With GGA-PBE, we obtain for La3Re2O10 in C2/m (-1.5% (001) biaxial strain) a maximum first-shell bond length around oxygen of 2.053 Å and a relative change in the (001) interplanar spacing of 2.043 %.
With GGA-PBEsol, we obtain for θ-aluminum(III) oxide in C2/m (P = 2.5 GPa) a maximum first-shell bond length around oxygen of 1.995 Å and a volume strain εV of -1.276 %.
With GGA-PBE, we obtain for ferric orthophosphate-II a maximum first-shell bond length around oxygen of 1.572 Å.
Calculations on rubidium hydroxide (RbOH) in P21/m (-0.8% (001) biaxial strain) with GGA-PBE yield a maximum first-shell bond length around oxygen of 0.973 Å.